r2SCAN predicts that Cs8 In10 Zn1 (P4/nnc) (temperature: 300) has a κL along c at 300 K (r2SCAN-BTE) of 0.23 W m-1 K-1.
PBEsol predicts that Ir6 La4 O19 (I23) (wavelength: 633, thickness: 10) has a b* color value (+ yellow, − blue) of -14, a CIELAB chroma of 14, a flat-surface solar absorptance of 73 %, a daylight transmittance at a film thickness of 10 nm of 86 %, a width of the photon-energy range with indefinite permittivity of 0.00 eV and a difference in reflectivity between polarization directions at a wavelength of 633 nm of 0 points.
HSEsol predicts that Au3 In3 Pt2 Sn2 Zr5 (Imm2) has a volume per atom of 21.5 Å3/atom.
Boltzmann equation in r2SCAN, with Zn's mass set to 24.3 gives zinc hexafluorosilicate (R3̄) (temperature: 300, mass of: Zn, mass: 24.3) a Tr(κph)/3 at T = 300 K from the phonon Boltzmann equation at the r2SCAN level, with one atomic species assigned a different mass of 6.78 W m-1 K-1, a maximum directional κL at 300 K from the r2SCAN phonon Boltzmann transport equation with one element's mass modified of 7.94 W m-1 K-1, a lowest directional κL at 300 K (r2SCAN, phonon BTE, mass of one element altered) of 6.20 W m-1 K-1, a r2SCAN-BTE phonon thermal conductivity anisotropy factor (highest/lowest direction) at 300 K after changing the atomic mass of one element of 1.28, a direction-averaged κL at 300 K without isotope scattering (r2SCAN phonon BTE, modified atomic mass for one element) of 6.80 W m-1 K-1 and a mean phonon Γ/ω at 300 K (r2SCAN BTE, atomic mass of one species altered) of 2.08 %.